Within BEEF-vdW on rescaled rev-vdW-DF2 geometries, outward hopping of atomic O at the Rh(111) facet (least tightly bound of 6 adsorbed O per cell (10.6 per nm²), returning to its most stable surface site from its most stable site up to 2.15 Å below, with the others kept on the surface) (remark: not checked against measurements; the saddle leads to a state with a displaced host atom) is found to have an overall barrier (without zero-point energy) of 0.35 eV.
Within HSE, the Ga_{Zn}-Zn_{Ga} complex in indium gallium zinc oxide [#10] (Ga and Zn ordered in rows, charge +1, spin 1/2, about C1 symmetry, nucleus: O with 3 Zn at 1.96 to 2.01 Å and 1 Ga at 2.01 Å, 2.59 Å from the atom with the most spin) is found to have an isotropic ¹⁷O hyperfine coupling a of -14.3 MHz, an axial ¹⁷O hyperfine coupling b (A∥ = a + 2b) of -19.5 MHz, a quadrupole coupling eQVzz/h of ¹⁷O of -2.78 MHz, a field-gradient asymmetry η of 0.34, a net spin on the atom (in its Voronoi cell) of 0.112 electrons and a net s spin on the atom (in its PAW sphere) of 0.003 electrons.
Within HSE, the C_{Si}-Co_{i} complex in elemental silicon (charge 0, spin 1/2, about C2v symmetry, nucleus: Si with 4 Si at 2.35 to 2.46 Å and 1 Co at 2.66 Å, 2.66 Å from the atom with the most spin, mean of 4 alike) (remark: rough, as it's sensitive to the k-mesh; the isotropic part lacks core polarization) is found to have a principal ²⁹Si hyperfine value (smallest in size) of -3.26 MHz, a principal ²⁹Si hyperfine value (middle in size) of -8.29 MHz and a principal ²⁹Si hyperfine value (largest in size) of -9.68 MHz.
Within LAK on r2SCAN geometries, a Ga atom (bonded to 4 O; 3.10 Å from the defect) at interstitial H (charge -1; as a hydroxyl; nearest metals Zn at 2.5 Å, Ga at 2.5 Å, In at 2.8 Å, Zn at 2.8 Å and In at 3.0 Å) in amorphous InGaZnO_x (In/Ga/Zn molar ratio 2/2/1) (remark: such values missed their lab check; a learned potential made the glass; metals trap two of the electrons, and in HSE06 such forms are almost never as stable as charge +1) is found to have a quadrupole coupling C_Q of ⁷¹Ga of -12.8 MHz.
Within HISS, the point defect C_{i} in 4H-carborundum (spin state with total moment 1 μB for defect charge -1 and 0 μB for defect charge -2) (remark: such values missed their lab check) is found to have a vertical photoionization energy (electron release from charge -2) of 1.10 eV, a vertical emission energy if radiative (hole capture at charge -2) of 2.58 eV and a vertical photoionization energy (hole release from charge -1) of 3.64 eV.
the SiHI2* → SiI2* + H* step on the Si-terminated PtSi(011) slab (axes b < a < c) was studied in RPBE//rev-vdW-DF2 (remark: not checked against measurements), where its reaction energy (each species adsorbed separately) equals -0.13 eV.
Within r2SCAN+rVV10, the band of the bend of SH bonded to Zn (mixed with the bend of SH bonded to three Zn; one mode per cell) on zinc-blende ZnS(110), with one H2S for each top Zn, a third of them split into SH and H (1.2 nm² cell) is found to have a share of the named motion in the band of 68 %.
Within r2SCAN ΔSCF on r2SCAN+rVV10 geometries, a surface Mo atom (bonded to 10 Mo, and to 2 C of the adsorbate; level with the adsorbate-free surface's top heavy atom) beside the adsorbed product of the step W(CO)6 → W(CO)5* + CO* on bare Mo(110) (coverage 0.89 per nm²) (remark: its lab check passed, but had no case like this; the product may have lower forms) is found to have a core-level Mo 3d5/2 binding energy (from the Fermi level, calibrated to one measured line) of 227.59 eV, a core-level Mo 3d5/2 binding-energy shift (relative to the substrate's own line) of -0.31 eV, an initial-state part of the Mo 3d5/2 shift (relative to the substrate's own line) of -0.27 eV and a final-state (screening) part of the Mo 3d5/2 shift (relative to the substrate's own line) of -0.04 eV.
the gas-phase dissociation RuCpMe(CO) → RuCp(CO) + CH3 was studied in ωB97M-V//ωB97X-D3(BJ) (remark: not checked against measurements), where its bond dissociation energy at 0 K equals 2.49 eV.
Within LC-ωPBE-D3(BJ)/SMD//B3LYP-D4 with no outer waters, the aqueous conversion of [Bi(HO2)(OH)(H2O)3]⁺ (roughly square pyramidal, singlet, ligand bound by 1 O, protonated at O) to [Bi(HO2)(OH)(H2O)4]⁺ (octahedral, singlet, ligand bound by 1 O, protonated at O) (balanced by liquid water; ligand, in any protonation state: peroxide) (remark: not checked against measurements) is found to have a standard Gibbs energy change at 25 °C of 19.8 kJ/mol.
gaseous Ta(NEt2)2 (name: bis(diethylamido)tantalum) was studied in ωB97M-V//ωB97X-D3(BJ) (remark: a ground state's spin is unsure), where its Ta 5d share of the extra electron's orbital in the relaxed anion equals 91 %, its share of the extra electron's orbital in the relaxed anion that lies outside the free atoms' occupied shells equals 4 % and its root-mean-square radius of the extra electron's orbital in the relaxed anion equals 1.6 Å.
Within PBEsol on r2SCAN+rVV10 geometries, a vacancy of O at the 180° domain wall on (010) in polar orthorhombic (Pca21) HfO2 (with the tetragonal pattern kept and the polar layers in register, charge +2, defect at (0.25, 0.25, 0.25) of the non-polar parent's cell, 4-fold O site, one defect per 53 Å² of wall) (remark: not checked against measurements; uncorrected for its images' field, which can attract the wall) is found to have a size of its energy difference between the two domains of 0.001 eV.
Within r2SCAN+rVV10, Si-doped t-Hf0.5Zr0.5O2 (P42/nmc, 3.12% Si on cation sites) (zero pressure, one Zr16Hf15SiO64 SQS) is found to have a volume per cation site of 33.15 Å³.
the dissociation of Al(N(CH3)2)3F* into Al(N(CH3)2)3* and F* on Al-terminated γ-TiAl(110) was studied in optB88-vdW//rev-vdW-DF2 (remark: the same calculation in rev-vdW-DF2 missed its lab check), where its activation barrier from the adsorbed reactant equals 0.72 eV.
water attack that cleaves the Hf–N bond of the oxidized hafnium nitride surface model Hf(OH)3-NH2 in an aqueous medium (hydrolysis in pure water, 3 additional explicit water molecules) was studied in ωB97M-V/C-PCM//B3LYP-D4 (remark: this method missed its lab check; the metal has fewer neighbors than in many solids, so may react far more easily than its film; the metal may hold too few waters; ωB97M-V's barriers on metals are below measured ones), where its Gibbs energy barrier at 25 °C (largest rise from the reactants or any minimum reached first) equals 62.0 kJ/mol and its log10 of the Eyring rate per bond in s⁻¹ (25 °C, in pure water) equals 1.9.
Within GGA-PBEsol, perovskite SrTiO3 with 1 Sc for Ti and 1 Ta for Ti in 4 formula units (lowest arrangement found, stress-free, space group P1, pseudocubic axes a ≤ b ≤ c, single domain at 0 K and fixed strain) (remark: the same calculation in r2SCAN+rVV10 missed its lab check; functionals disagree on how polar it is; seems to include a switch that may be irreversible; the cell is polar, so this may be a frozen ferroelectric's response; omits the quantum motion that keeps real SrTiO3 non-polar) is found to have a permittivity between fields of ±1 MV/cm (along b) of 180, a polarization induced by 1 MV/cm (along b, in the stiffer sense) of 5.37 μC/cm², an energy density stored at 1 MV/cm (along b, in the stiffer sense) of 2.47 J/cm³, a polarization induced by 1 MV/cm (along b, in the softer sense) of 26.36 μC/cm² and an energy density stored at 1 MV/cm (along b, in the softer sense) of 3.58 J/cm³.
the O-site N dopant in amorphous InGaZnO (In/Ga/Zn = 2/1/1) (O site originally coordinated by Ga (1.87 Å) and two In (2.05, 2.14 Å), E_F at the CBM, referenced to ½N2 and ½O2) was studied in r²SCAN (remark: a learned potential made the glass; not checked against measurements, and a related check on crystals missed; one site in one model), where its formation energy (charge -1) equals 4.36 eV.
Tetrakis(dimethylamido)hafnium adsorbed on a full inhibitor layer of acetylacetone (enol) (bound by Hacac → C5H7O2* + ½ H2; 2.7 per nm²), less one molecule per cell, on clean Cu(111) (1.48 nm² supercell) was studied in rev-vdW-DF2//r2SCAN+rVV10 (remark: not checked against measurements; the inhibitors move aside, over an unknown barrier), where its molecular adsorption energy (negative if bound) equals -0.79 eV.
the sublimation 1/2 Ga2(NEt2)2H4(s) → GaC4H12N(g) (hypothetical P21/c molecular crystal with 2 formula units in the primitive cell, packing taken from the Al analog) was studied in PBE0-D4//rev-vdW-DF2 (remark: the same calculation in rev-vdW-DF2 missed its lab check on differences between like compounds), where its static sublimation energy (no vibrations) equals 144.5 kJ/mol and its sublimation enthalpy at 298 K (estimated as the static energy minus 2RT) equals 139.6 kJ/mol.
Within HSE, the Si_{N}-Vac_{N} complex in beta-trisilicon tetranitride [#176] (N sites with 3 Si ligands, mean bond length 1.73 Å, and 3 Si ligands, mean bond length 1.74 Å, net spin moment 0 μB when the charge is +2 and 1 μB when it is +1, metastable geometry at charge +1) (remark: such values missed their lab check) is found to have a relaxation energy (charge +2, from the geometry of charge +1) of 0.94 eV, a Huang Rhys factor (charge +2, from the geometry of charge +1) of 21, an effective phonon energy (charge +2, along the +2/+1 configuration coordinate) of 38 meV, a relaxation energy (charge +1, from the geometry of charge +2) of 0.95 eV, a Huang Rhys factor (charge +1, from the geometry of charge +2) of 21 and an effective phonon energy (charge +1, along the +2/+1 configuration coordinate) of 38 meV.
Within RPBE//rev-vdW-DF2, the cleavage of the bond to H in SiH2N(C(CH3)(NCH(CH3)2))(CH(CH3)2)* yielding SiHN(C(CH3)(NCH(CH3)2))(CH(CH3)2)* and one H adatom on the Ni-terminated δ-Ni2Si(100) slab (bulk axes b < a < c) (remark: not checked against measurements) is found to have a reaction energy (each species adsorbed separately) of 0.01 eV.
Li solute in zirconium(III) nitride [#225] (chemical-potential range limited by precipitation of the pure elements or by vacancies forming spontaneously, without other compounds as competing phases) was studied in RPBE on r2SCAN geometries (remark: the same calculation in r2SCAN missed its lab check), where its equilibrium activation energy of diffusion by Zr vacancies, from its most stable site (Zr-rich) equals 5.12 eV and its equilibrium activation energy of diffusion by Zr vacancies, from its most stable site (N-rich) equals 3.15 eV.
gaseous AlH3(NEtMe2) (name: (ethyldimethylamine)trihydridoaluminium (DMEAA)) was studied in ωB97M-V//ωB97X-D3(BJ), where its change in the cation's energy on relaxing from the neutral's geometry equals -1.13 eV.
Within transition-state theory on r2SCAN+rVV10, RuO4 adsorbed on a full inhibitor layer of methanesulfonic acid (bound by MeSO3H + OH* → CH3SO3* + H2O; 3.4 per nm²) on a-SiO2 with an OH site density of 4.1 sites/nm² (surface cell area 1.45 nm², p = 10 Pa) (remark: not checked against measurements; one patch of a glass that a learned potential made; the slab has a lower form; with estimated vibrations) is found to have a log10 of the equilibrium fractional coverage by the intact molecule, ignoring reactions (250 °C) of -6.9.